First-principles data

Q: What does RPBE give for GdLiSiO<sub>4</sub> (space group Pnma) (compare: structure)?
A: The volume in RPBE is 13.08 Å³ per atom, the formation energy in RPBE is -2.814 eV per atom and the largest moment on an atom in RPBE is 6.80 μB.

Q: What does r2SCAN+rVV10 give for Na3AsTe3 (space group P213)?
A: The mean surface energy of the equilibrium shape is 0.34 J/m², the share of the equilibrium shape on its main form of face is 41 %, the flatness of the equilibrium shape is 1, the elongation of the equilibrium shape is 1, the sphericity of the equilibrium shape is 0.95 and the formation energy of a 5 nm particle is -0.640 eV per atom.

Task: estimate the r2SCAN+rVV10 result for the (211) surface of HgIn2SnSe2S4 (space group I41/amd).
Answer: surface energy 0.42 J/m²

Q: What does DFT (r2SCAN) give for BaHf2TiN4 (space group R-3m)?
A: The bulk modulus is 194 GPa.